First-principles data

Crystal & Space group & System & Theory & N(E) within ~0.4 eV of E$_{F}$ [states/eV per atom] \\
\hline
CdAg$_{2}$Mg & Fm$\bar{3}$m, no. 225 & neutral V$_{\mathrm{Mg}}$ defect, supercell size: 32 atoms & PBEsol & 0.289 \\